First-principles data

- gas-phase protolysis WH2Cp2 + CH3C(O)OH → WH2(CH3C(O)O)Cp + CpH: PW6B95-D3(BJ)//ωB97X-D3(BJ) (remark: the same calculation in ωB97M-V missed its lab check on activation energies; the saddle lies below the separated products) activation enthalpy at 298 K relative to the separated reactants on the singlet surface 138.0 kJ mol⁻¹
- a 6-atom Mg cluster on bare Si(100), with buckled dimers (p(2×2)), lowest form found, unreacted with the surface: HSE06+D3(BJ)//r2SCAN+rVV10 (remark: the same calculation in r2SCAN+rVV10 missed its lab check; may include a change of the surface itself; the program warned about an electronic state) binding energy per atom relative to isolated adatoms (positive = bound) 0.06 eV
- Ti(CH<sub>3</sub>)Cl<sub>3</sub> + HCOOH → Ti(HCOO)(CH<sub>3</sub>)Cl<sub>2</sub> + HCl (gas-phase protonolysis): ωB97X-D3(BJ) length of the reacting Ti–Cl bond in the first reactant 2.17 angstrom, Ti-Cl Mayer BO (reacting bond, reactant 1) 1.15, q<sub>Hirshfeld</sub>(Ti) in the first reactant 0.45 e, H–O bond length (reacting bond, second reactant) 0.97 angstrom, Mayer bond order (MBO) of the reactive H–O bond in the second reactant 0.95
- perovskite SrZrO3 with 2 Hf for Zr in 8 formula units, one quasi-random cell, stress-free, space group P21/m: DD-PBE0 on r2SCAN+rVV10 geometries (remark: not checked against measurements) calculated E<sub>g</sub> 5.9 eV
- clean Ir(111), ordered monolayer of the amine C18H39N (R-NH2 → RNH2*, R = octadecyl), surface density 4.49 molecules per nm², 2 in each cell: rev-vdW-DF2 number of gauche defects in the chains 0 per cell, mean count of surface attachment bonds 1 per molecule, average N–Ir bond length (molecule–surface) 2.20 angstrom
- HfO2 (Pca21), interstitial O next to interstitial O, charge -4, at a 3-fold site of O, C1 symmetry, local vibrational mode: the only one found about its light atoms: PBEsol at r2SCAN's lattice (remark: its lab check passed, but had no case like this; may lie within the host's longitudinal optical band) harmonic wavenumber 799 cm-1
- diamond-cubic Ge (Fd-3m), C on Ge's site next to N on Ge's site, at the measured lattice, charge 0, spin 1/2, about C3v symmetry, nucleus: Ge with 4 Ge at 2.44 to 2.50 Å, 3.88 Å from the atom with the most spin, mean of 6 alike: PBEsol on HSE06 geometries (remark: the isotropic part lacks core polarization) isotropic ⁷³Ge hyperfine constant -2.89 MHz, ⁷³Ge anisotropic hf coupling A<sub>aniso</sub> (A∥ = A<sub>iso</sub> + 2A_aniso) -0.45 MHz
- RuAl (ruthenium aluminide) (Pm-3m, No. 221), random substitution of aluminum by tantalum, Al-site fraction 12%, overall site fraction 6.1/100, no phonons, direction-averaged: PBEsol + Kubo-Greenwood ρ<sub>0</sub> 24.8 μΩ cm, ratio of residual resistivity ρ<sub>0</sub> to defect content 4.0 μΩ cm per % of sites
- AlN (aluminum nitride), Al-site Ru, charge -1, spin 1, about C3v symmetry, nucleus: N with 3 Al at 1.86 Å and 1 Ru at 2.13 Å, 2.13 Å from the atom with the most spin: PBEsol on HSE06 geometries (remark: the ground state is unsure) ¹⁴N isotropic hyperfine coupling constant -1.04 MHz, nitrogen-14 anisotropic hyperfine parameter (A∥ − a)/2 -0.54 MHz, ¹⁴N NQCC 1.94 MHz, Voronoi spin population of the atom 0.022 electrons
- clean Ru(0001), band of the rock of CH3 bonded to N (mixed with the N-C stretch of CH2 bonded to N and Ru; the higher in wavenumber of 2 such; one mode per cell) at the reacting site after the step NMe2* → MeN=CH2* + H* (earlier: NMe2 is adsorbed alone), in-plane cell area of 1.0 nm²: GGA-PBEsol (remark: such values missed their lab check in r2SCAN+rVV10; the product may have lower forms) harmonic wavenumber 1165 cm-1
- hexagonal lanthanum(III) oxide (P-3m1, No. 164), La-site Al, charge +1, C1 but nearly Cs symmetry, local vibrational mode: the 3rd highest of 4, mostly of atoms other than the defect's Al: r²SCAN normalized kinetic energy distribution (KED) weight in the mode for a neighboring O atom 1.81 Å away from the defect's Al 0.47, proportion of the vibrational mode's kinetic energy carried by an O neighbour 1.80 Å away from the Al of the defect (greatest share of 3 such neighbours) 0.24, kinetic energy distribution (KED) fraction for the 2nd most contributing of 3 O atoms located 1.80 Å from the defect Al 0.13, kinetic energy distribution (KED) fraction for the Al atom in the defect 0.10, proportion of the vibrational mode's kinetic energy carried by an O neighbour 1.80 Å away from the Al of the defect (3rd greatest share of 3 such neighbours) 0.04
- zb-GaN:Zn,Ge with Zn on 25% and Ge on 25% of cation sites, stress-free, Ga<sub>24</sub>Zn<sub>12</sub>Ge<sub>12</sub>N<sub>48</sub> SQS supercell, one configuration: r2SCAN+rVV10 (remark: not checked against measurements) unit-cell parameter a 4.496 angstrom
- amorphous phase of InGaZnO<sub>4</sub> (3 K/ps quench), Zn atom (neighbours O at 1.91, 1.97 and 2.05 Å; H at 1.87 Å; nearest metal Zn at 3.12 Å; 1.87 Å from the defect) at an O vacancy holding one H (charge +1; as H on metal; the missing O was bonded to 2 In and 2 Zn; nearest metals Zn at 1.9 Å, In at 2.0 Å, Zn at 2.3 Å, In at 2.4 Å and Ga at 3.4 Å): r2SCAN ΔSCF (remark: not checked against measurements; a learned potential made the glass; without the cell's charged background, about 0.2 eV higher per unit of positive charge) Zn 2p XPS binding energy shift vs. the mean over Zn atoms in the defect-free film 0.32 eV
- bare Rh(100) following hydrogen adsorption, 27.9 × 10¹⁴ cm⁻² H added, surface area of 1.15 nm² per cell: r2SCAN+rVV10 (remark: its electronic state is in doubt; r2SCAN+rVV10's magnetism here may be an artefact) mean Bader charge before modification of surface Rh bonded to 4 H of the added atoms -0.04 e, mean Bader charge of surface Rh bonded to 4 added H, after modification 0.12 e, average initial length of the Rh–Rh back bonds left unbroken by the modification, for surface Rh atoms that bond to 4 added H 2.650 angstrom, final mean length of surviving Rh–Rh back bonds at surface Rh coordinated by 4 added H 2.695 angstrom
- interstitial H in amorphous Al-Sn-Zn oxide (Al:Sn:Zn = 1:2:4), mean over sites: HSE06 + transition-state theory with r2SCAN prefactors (remark: a learned potential made the glass; not checked against measurements; a larger cell would probably lower r2SCAN's barrier at some sites) base-10 logarithm of the transition-state-theory rate (per second) for metal-bound H to hydroxyl conversion over the lowest barrier, q = -1, 100 °C 1.6, base-10 logarithm of the transition-state-theory rate (per second) for metal-bound H to hydroxyl conversion over the lowest barrier, q = -1, 250 °C 4.8, base-10 logarithm of the transition-state-theory rate (per second) for metal-bound H to hydroxyl conversion over the lowest barrier, q = -1, 400 °C 6.7
- clean Al(111), C atom (in C2H5; bonded to 2 H and C, and to Al of the surface; one of 2 alike) of the adsorbed product of the step ZnEt* → Zn* + Et* (earlier: ZnEt2 dissociates at its bond to Et), at a coverage of 0.91/nm²: RPBE ΔSCF on r2SCAN+rVV10 geometries (remark: its lab check passed, but had no case like this; the product may have lower forms) C 1s core-level binding energy (CLBE, Fermi-level reference, aligned to one measured peak) 283.30 eV
- non-crystalline In–Ga–Zn oxide with [In]:[Ga]:[Zn] = 2:3:1, Zn atom (bonded to 4 O; to 5 O without the defect; 2.67 Å from the defect) at an O vacancy (charge +2; the missing O was bonded to 2 In, 1 Ga and 1 Zn; nearest metals In at 2.3 Å, In at 2.6 Å, Zn at 2.7 Å, Ga at 2.7 Å and In at 3.4 Å): LAK on r2SCAN geometries (remark: such values missed their lab check; a learned potential made the glass) ⁶⁷Zn quadrupole coupling constant (C_Q) -26.5 MHz
- Nb substituting for one Ta atom at a depth of 4.2 Å in Si-terminated TaSi<sub>2</sub>(10-12): RPBE on rescaled rev-vdW-DF2 geometries (remark: the same calculation in rev-vdW-DF2 missed its lab check on pure metals) substitution energy of Nb for Ta relative to bulk Nb and bulk Ta -0.23 eV
- a-SiO<sub>2</sub> (4.1 OH/nm²), band of the Si-O stretch of OH bonded to Mo and Si (one mode per cell) at the reacting site before the step O-H* + O-MoCl4* → (O)2MoCl3* + HCl (earlier: MoCl5 binds at O-H and loses Cl as HCl), in-plane cell area of 1.5 nm²: GGA-PBEsol (remark: not checked against measurements; one small patch, and a learned potential made the glass; less sure, as it couples to atoms that were held) IR intensity per cell with the field normal to the surface 52 km/mol
- C_O point defect close to the interface of amorphous Al<sub>2</sub>O<sub>3</sub> on amorphous InGaZnO<sub>4</sub>, depth in a-InGaZnO<sub>4</sub> = 1.2 Å, relative to interface 1: TASK (remark: one site in one model; the glass itself may hold the carrier; includes a wider rearrangement of the stack; an unsure charge correction; its depth differs with its charge; the same calculation in HSE06 missed its lab check) trap energy E<sub>T</sub> − E<sub>V</sub> for the +6/+4 transition, with respect to the a-InGaZnO<sub>4</sub> valence band 1.59 eV
- cleavage of the Ti–O bond by HCl in water for the Ti(OH)<sub>2</sub>F-OTi(OH)<sub>3</sub> cluster model of TiO<sub>2</sub>, extra explicit H2O: 3, etchant: 1 mol/L, preassociated, pathway: metal binds incoming ligand first: ωB97M-V/SMD//B3LYP-D4 (remark: this method missed its lab check; a lower path may exist; the metal has fewer neighbors than in many solids, so may react far more easily than its film; the metal may hold too few waters; ωB97M-V's barriers on metals are below measured ones; forms with a further bridge, which can be much lower, were left out) gas-phase electronic component of the free-energy barrier at 25 °C 74.9 kJ mol⁻¹, implicit-solvent correction to the activation free energy at 25 °C -25.1 kJ mol⁻¹, thermal enthalpy contribution to ΔG‡ at 25 °C 0.9 kJ mol⁻¹, −TΔS contribution to ΔG‡ at 25 °C -2.4 kJ mol⁻¹
- h-boron nitride, B-site Si complexed with an interstitial H atom, at the measured lattice, charge +1, spin 1/2, about Cs symmetry, nucleus: H with 1 N at 1.03 Å, part of the defect, 2.24 Å from the atom with the most spin: r2SCAN on HSE06 geometries (remark: this charge is never the stable one) ¹H isotropic hyperfine coupling constant 28.9 MHz, ¹H dipolar hyperfine coupling T (A∥ = a<sub>iso</sub> + 2T) 3.05 MHz, Voronoi spin population of the atom 0.021 electrons
- CH<sub>2</sub>CHCH<sub>2</sub> adspecies on the Al termination of Ni<sub>2</sub>Al<sub>3</sub>(10-11): RPBE//rev-vdW-DF2 (remark: the same calculation in rev-vdW-DF2 missed its lab check) E<sub>f</sub> (vs. CH<sub>4</sub>(g), H<sub>2</sub>(g)) 2.49 eV
- amorphous In-Ga-O with In:Ga = 1:5, O atom (neighbours Ga at 1.93 Å (which has 5 O), Ga at 1.96 Å (4 O), In at 2.10 Å (6 O), In at 2.28 Å (6 O); 3.58 Å from the defect) at an O vacancy (charge +2; the missing O was bonded to 3 Ga; nearest metals Ga at 1.6 Å, Ga at 2.4 Å, Ga at 3.1 Å, In at 3.3 Å and Ga at 3.6 Å), 1 eV broadening applied, energy calibrant: measured ZnO peak: r2SCAN with a full core hole (remark: such values missed their lab check; a learned potential made the glass; includes a lasting rearrangement of the glass) oxygen K-edge XAS onset (0.25 Mb cross-section threshold) 532.60 eV, spectral centroid E<sub>c</sub> of the oxygen K-edge absorption in the range 528 to 548 eV 538.70 eV, E<sub>peak</sub> (O K-edge XAS, peak 1 of 4) 534.4 eV, O K-edge XAS peak position (peak 2 of 4) 536.6 eV, O K-edge absorption peak energy (3rd of 4 peaks) 540.4 eV, O K-edge XAS peak position (4th of 4 peaks) 546.6 eV